First-principles data

[WC] K₂Au₂SeS (Pmc2₁) (remark: doubtful: it includes the strain energy of another functional's geometry): ΔH_mix relative to KAuS (Pnma) and KAuSe (Pnma) = 1.474 meV per atom